DFT results

r2SCAN+U predicts that CaLaAgFeO6 (space group Pc) has a largest magnetic moment from the spin density integrated over an atomic sphere of 3.15 μ_B and a relative energy of the lowest-lying non-altermagnetic spin structure (lowest altermagnet taken as zero) of -1.5 meV per magnetic atom.

r²SCAN predicts that MnCoRhAl (space group F-43m) has a largest magnetic moment from the spin density integrated over an atomic sphere of 3.65 μ_B.

r2SCAN+U predicts that BaSrLaWO6 (space group P222) has a largest magnetic moment from the spin density integrated over an atomic sphere of 0.42 μ_B, an average spin splitting within 1 eV below the valence band maximum of 0.011 eV, an average spin splitting in the lowest 1 eV of unoccupied states of 0.012 eV and a relative energy of the lowest-lying non-altermagnetic spin structure (lowest altermagnet taken as zero) of -0.1 meV per magnetic atom.

r²SCAN gives the Ti-V-Fe compound Ti4VFe3 (space group P4/mmm) a largest magnetic moment from the spin density integrated over an atomic sphere of 1.85 μ_B.

r²SCAN predicts that FeRh4Al5 (space group P4/mmm) has a largest magnetic moment from the spin density integrated over an atomic sphere of 0.40 μ_B.

r2SCAN+U predicts that tavorite-type LiNi(SO4)F has a largest magnetic moment from the spin density integrated over an atomic sphere of 1.73 μ_B.

r2SCAN+U gives CaInMo2O8 (calcium indium molybdenum oxide) (space group I-4) a largest magnetic moment from the spin density integrated over an atomic sphere of 0.44 μ_B.

r²SCAN gives Mg2CrRh5B2 (space group P4/mbm) a largest magnetic moment from the spin density integrated over an atomic sphere of 2.85 μ_B and a relative energy of the lowest-lying non-altermagnetic spin structure (lowest altermagnet taken as zero) of -109 meV per magnetic atom.

r²SCAN predicts that Fe6ZnGe6 (iron zinc germanide) (space group P6/mmm) has a largest magnetic moment from the spin density integrated over an atomic sphere of 2.51 μ_B and a relative energy of the lowest-lying non-altermagnetic spin structure (lowest altermagnet taken as zero) of -249 meV per magnetic atom.

r2SCAN+rVV10 predicts that Rb2MnCrS4 (rubidium manganese chromium sulfide) (space group Fddd) has a largest magnetic moment from the spin density integrated over an atomic sphere of 3.91 μ_B.

r²SCAN gives U2Tc3Si5 (uranium technetium silicide) (space group P4/mnc) a largest magnetic moment from the spin density integrated over an atomic sphere of 2.05 μ_B, an average spin splitting within 1 eV below the valence band maximum of 0.017 eV, an average spin splitting in the lowest 1 eV of unoccupied states of 0.020 eV and a relative energy of the lowest-lying non-altermagnetic spin structure (lowest altermagnet taken as zero) of 3.6 meV per magnetic atom.

r2SCAN+U gives Ca2LaMn2O7 (calcium lanthanum manganese oxide) (space group Cmcm) a largest magnetic moment from the spin density integrated over an atomic sphere of 2.99 μ_B and a relative energy of the lowest-lying non-altermagnetic spin structure (lowest altermagnet taken as zero) of -309 meV per magnetic atom.